DFT results

Q: What does DFT-r2SCAN give for Y3Mg3Ag2Au (P-62m)?
A: The reflectivity (450 nm) is 55 %, the reflectivity (550 nm) is 67 %, the reflectivity (633 nm) is 66 % and the reflectivity (650 nm) is 65 %.

Q: What does DFT-r2SCAN give for Ni9S8 (Fm-3m)?
A: The reflectivity (450 nm) is 55 %, the reflectivity (550 nm) is 58 %, the reflectivity (633 nm) is 52 % and the reflectivity (650 nm) is 52 %.

Q: What does DFT-r2SCAN give for HfTa3V8 (P3m1)?
A: The reflectivity (450 nm) is 63 %, the reflectivity (550 nm) is 63 %, the reflectivity (633 nm) is 62 % and the reflectivity (650 nm) is 62 %.

Task: estimate the DFT-r2SCAN result for Sc2PtAu (Amm2).
Answer: reflectivity (450 nm) 42 %, reflectivity (550 nm) 49 %, reflectivity (633 nm) 53 % and reflectivity (650 nm) 54 %

Task: estimate the DFT-r2SCAN result for HgZnF5 (C2/c).
Answer: reflectivity (450 nm) 24 %, reflectivity (550 nm) 27 %, reflectivity (633 nm) 25 % and reflectivity (650 nm) 25 %

Task: estimate the DFT-r2SCAN result for MoMn2GeN (P4/mmm).
Answer: reflectivity (450 nm) 52 %, reflectivity (550 nm) 55 %, reflectivity (633 nm) 53 % and reflectivity (650 nm) 53 %

Task: estimate the DFT-r2SCAN result for Fe2AlGe (P4/mmm).
Answer: reflectivity (450 nm) 43 %, reflectivity (550 nm) 45 %, reflectivity (633 nm) 51 % and reflectivity (650 nm) 52 %

Q: What does DFT-r2SCAN give for CaAgZn (Ima2)?
A: The reflectivity (450 nm) is 62 %, the reflectivity (550 nm) is 71 %, the reflectivity (633 nm) is 70 % and the reflectivity (650 nm) is 70 %.

Task: estimate the DFT-r2SCAN result for TiAgAu (P4/nmm).
Answer: reflectivity (450 nm) 55 %, reflectivity (550 nm) 59 %, reflectivity (633 nm) 65 % and reflectivity (650 nm) 66 %

Q: What does DFT-r2SCAN give for HfSbS (C2/m)?
A: The reflectivity (450 nm) is 39 %, the reflectivity (550 nm) is 44 %, the reflectivity (633 nm) is 46 % and the reflectivity (650 nm) is 45 %.

Q: What does DFT-r2SCAN give for Ga6Al5 (C2/m)?
A: The reflectivity (450 nm) is 87 %, the reflectivity (550 nm) is 86 %, the reflectivity (633 nm) is 86 % and the reflectivity (650 nm) is 86 %.

Q: What does DFT-r2SCAN give for La2Pt4CuSn3 (P-4m2)?
A: The reflectivity (450 nm) is 43 %, the reflectivity (550 nm) is 51 %, the reflectivity (633 nm) is 48 % and the reflectivity (650 nm) is 48 %.